r2SCAN meta-GGA gives scheelite-type NaO$_4$I(001) surface (thickness t = 11.4 Å) an E$_{surf}$ of 0.25 J/m2.

DFT-LDA gives tetragonal Ni$_3$Zn$_2$Ga(110) surface (space group P4/mmm) (thickness t = 5.9 Å) (remark: doubtful: it includes the strain energy of another functional's geometry) an E$_{surf}$ of 1.89 J/m2.

DFT (PBE) predicts that trigonal Mg$_4$SeTe$_3$ (space group P3m1) has a cell length a of 4.521 Å, a c-axis lattice parameter of 14.68 Å, a calculated density of 3.572 g/cm³, a mean nearest-neighbor separation of 2.728 Å and a shortest interatomic distance d$_{min}$ of 2.591 Å.

DFT-LDA gives InGaPAs (space group Pmc21) a volume per atom of 23.6 Å³ per atom.

optB88-vdW gives aluminum-site lead (next to 2 N) in orthorhombic In$_2$Al$_2$N$_3$P (space group Pmm2) (on 1 of 8 sublattice sites) (remark: doubtful: it includes the strain energy of another functional's geometry) a ΔE$_{sub}$ of 3.32 eV.

PET-OMat-S+D3(BJ) (machine-learned potential) gives rhombohedral PbSnI$_4$ (space group R$\bar{3}$m) a formation energy from the elements of -0.89 eV/atom.

r2SCAN meta-GGA predicts that rhombohedral RuIr(11$\bar{2}$0) surface (space group R$\bar{3}$m) (thickness t = 8.1 Å) has a mean nearest-neighbor separation of 2.579 Å, a film thickness t from the outermost nuclear positions of 6.519 Å and a shortest interatomic distance d$_{min}$ of 2.556 Å.

HSEsol gives tetragonal hafnium titanate(100) surface (space group I$\bar{4}$m2) (thickness t = 5.8 Å) a calculated energy gap of 4.12 eV. As measured, HfTiO4 (orthorhombic, Pbcn) has an optical gap of 3.42 eV (film, annealed, indirect allowed transition, XPS Hf:Ti 0.38:0.62, optical absorption).